First-principles data

Task: estimate the TM result for Zr2BTe (P63/mmc).
Answer: near-Fermi-level density of states (DOS, window half-width ≈ 0.2 eV) 0.509 states/eV per atom

Task: estimate the r2SCAN+SOC result for GaY4PS2 (P2/m).
Answer: near-Fermi-level density of states (DOS, window half-width ≈ 0.2 eV) 0.225 states/eV per atom

Task: estimate the vdW-DF3-opt1 result for Zr4InO2Se (P-6m2).
Answer: near-Fermi-level density of states (DOS, window half-width ≈ 0.2 eV) 0.624 states/eV per atom

Q: What does GGA-PBEsol give for NiPtMo2 (P4/mmm) (remark: doubtful)?
A: The near-Fermi-level density of states (DOS, window half-width ≈ 0.2 eV) is 0.907 states/eV per atom and the ⟨vF⟩ is 3.121 10⁵ m/s.

Task: estimate the AM05 result for Ir2CuAl (P4/mmm).
Answer: near-Fermi-level density of states (DOS, window half-width ≈ 0.2 eV) 0.943 states/eV per atom and ⟨vF⟩ 3.066 10⁵ m/s

Q: What does r²SCAN give for NbTa (P21/m)?
A: The near-Fermi-level density of states (DOS, window half-width ≈ 0.2 eV) is 1.331 states/eV per atom, the ⟨vF⟩ is 4.176 10⁵ m/s, the direction-averaged ωp is 7.414 eV and the direction-averaged ρλ is 5.215 10⁻¹⁶ Ω m².

Task: estimate the r2SCAN+SOC result for ScSrBa2 (P4mm).
Answer: near-Fermi-level density of states (DOS, window half-width ≈ 0.2 eV) 1.455 states/eV per atom and ⟨vF⟩ 1.952 10⁵ m/s

Q: What does HSE12s give for TaN2F4 (P-1) (+3% axial strain in the [001] direction)?
A: The near-Fermi-level density of states (DOS, window half-width ≈ 0.2 eV) is 0.702 states/eV per atom.

Q: What does HSE give for Ti4C3 (C2/m) (on the lattice of V4C3)?
A: The near-Fermi-level density of states (DOS, window half-width ≈ 0.2 eV) is 0.206 states/eV per atom.

Q: What does HSE give for Nb8Ag (I4/mmm) (-1% biaxial strain in the (001) plane)?
A: The near-Fermi-level density of states (DOS, window half-width ≈ 0.2 eV) is 0.759 states/eV per atom, the elastic strain energy is 2.685 meV per atom and the mean in-plane normal stress in the tension-positive convention is -2.493 GPa.

Task: estimate the LDA result for BaAuInGa2 (Imm2) (on the lattice of BaZnInGa2).
Answer: near-Fermi-level density of states (DOS, window half-width ≈ 0.2 eV) 0.389 states/eV per atom

Q: What does r2SCAN+rVV10 give for InHf2C (R-3m)?
A: The near-Fermi-level density of states (DOS, window half-width ≈ 0.2 eV) is 0.211 states/eV per atom and the ⟨vF⟩ is 6.990 10⁵ m/s.

Q: What does optB88-vdW give for SnNi3 (P63/mmc) ((0001) in-plane biaxial strain of -0.8%)?
A: The near-Fermi-level density of states (DOS, window half-width ≈ 0.2 eV) is 0.603 states/eV per atom, the elastic strain energy is 1.595 meV per atom and the mean in-plane normal stress in the tension-positive convention is -2.424 GPa.

Q: What does GGA-PBEsol give for TiCu2P2 (P-3m1)?
A: The near-Fermi-level density of states (DOS, window half-width ≈ 0.2 eV) is 0.206 states/eV per atom, the G_Hill is 67.45 GPa, the aggregate Young's modulus Y (VRH) is 175.3 GPa, the C11 is 242.9 GPa, the C12 is 99.30 GPa and the C13 is 100.7 GPa.

Q: What does rSCAN give for Re3Si4 (I4/mmm) (under 16 GPa)?
A: The near-Fermi-level density of states (DOS, window half-width ≈ 0.2 eV) is 0.358 states/eV per atom.

Task: estimate the HSE result for YAg2Zn2 (I4/mmm) (-2.4% biaxial strain in the (110) plane).
Answer: near-Fermi-level density of states (DOS, window half-width ≈ 0.2 eV) 0.440 states/eV per atom, elastic strain energy 11.34 meV per atom and mean in-plane normal stress in the tension-positive convention -3.908 GPa

Task: estimate the r2SCAN+SOC result for Ti3Y (P63/mmc).
Answer: near-Fermi-level density of states (DOS, window half-width ≈ 0.2 eV) 1.161 states/eV per atom

Q: What does r²SCAN give for GaPt2Hf (P63/mmc) (in the TiPt2Ga lattice)?
A: The near-Fermi-level density of states (DOS, window half-width ≈ 0.2 eV) is 0.378 states/eV per atom.

Task: estimate the r²SCAN result for Ru3NbTaZr (P4mm).
Answer: near-Fermi-level density of states (DOS, window half-width ≈ 0.2 eV) 0.867 states/eV per atom, direction-averaged ωp 4.597 eV, ħω_p,ab 4.464 eV, free-carrier plasma energy in the c direction 4.850 eV, direction-averaged ρλ 9.584 10⁻¹⁶ Ω m² and ρ0λ within the basal plane 10.93 10⁻¹⁶ Ω m²

Task: estimate the vdW-DF2 result for TaPt8 (I4/mmm) (+1.6% uniaxial strain along [100], other dimensions held).
Answer: near-Fermi-level density of states (DOS, window half-width ≈ 0.2 eV) 1.036 states/eV per atom, elastic strain energy 3.221 meV per atom and axial stress under uniaxial loading (tensile positive) 3.555 GPa

Q: What does r²SCAN give for Ga2InBAs4 (R3m) (-2.4% (0001) biaxial strain, out-of-plane dimension fixed)?
A: The near-Fermi-level density of states (DOS, window half-width ≈ 0.2 eV) is 0.028 states/eV per atom, the elastic strain energy is 14.27 meV per atom and the mean in-plane normal stress in the tension-positive convention is -4.591 GPa.

Q: What does r²SCAN give for PtIr2CuAl4 (P4mm)?
A: The near-Fermi-level density of states (DOS, window half-width ≈ 0.2 eV) is 0.266 states/eV per atom.

Q: What does r²SCAN give for Ni2SrSi (Pmmn)?
A: The near-Fermi-level density of states (DOS, window half-width ≈ 0.2 eV) is 0.381 states/eV per atom.

Q: What does HSE give for Hf3TaO (Pm-3m)?
A: The near-Fermi-level density of states (DOS, window half-width ≈ 0.2 eV) is 0.342 states/eV per atom, the G_Hill is 97.38 GPa, the aggregate Young's modulus Y (VRH) is 245.8 GPa, the C11 is 254.1 GPa, the C12 is 131.1 GPa and the C44 is 132.5 GPa.

Task: estimate the GGA-PBEsol result for Ag2BC2 (I4/mmm).
Answer: near-Fermi-level density of states (DOS, window half-width ≈ 0.2 eV) 0.345 states/eV per atom, C11 186.6 GPa, C12 152.6 GPa, C13 42.02 GPa, C33 87.68 GPa and C44 -2.89 GPa

Task: estimate the AM05+SOC result for SnAuMg4 (I422).
Answer: near-Fermi-level density of states (DOS, window half-width ≈ 0.2 eV) 0.410 states/eV per atom

Task: estimate the GGA-PBEsol result for RhPtW (P4/nmm) (in the WPtCu lattice).
Answer: near-Fermi-level density of states (DOS, window half-width ≈ 0.2 eV) 1.174 states/eV per atom

Q: What does GGA-PBEsol give for Sn4CdO5 (I-4m2)?
A: The near-Fermi-level density of states (DOS, window half-width ≈ 0.2 eV) is 0.227 states/eV per atom.

Task: estimate the LAK result for Al4IrRh3 (P4/mmm).
Answer: near-Fermi-level density of states (DOS, window half-width ≈ 0.2 eV) 0.257 states/eV per atom

Q: What does SCAN give for AgBaGe (P-6m2)?
A: The near-Fermi-level density of states (DOS, window half-width ≈ 0.2 eV) is 0.781 states/eV per atom and the ⟨vF⟩ is 3.759 10⁵ m/s.

Q: What does BEEF-vdW give for Ag7Ir (Fm-3m) ((001) in-plane biaxial strain of +3%)?
A: The near-Fermi-level density of states (DOS, window half-width ≈ 0.2 eV) is 0.381 states/eV per atom, the elastic strain energy is 6.841 meV per atom and the mean in-plane normal stress in the tension-positive convention is 1.818 GPa.

Task: estimate the r2SCAN+D3(BJ) result for Sn2TaSe4Te2 (C2/m).
Answer: near-Fermi-level density of states (DOS, window half-width ≈ 0.2 eV) 0.313 states/eV per atom, G_Hill 17.27 GPa, aggregate Young's modulus Y (VRH) 43.13 GPa and νH 0.248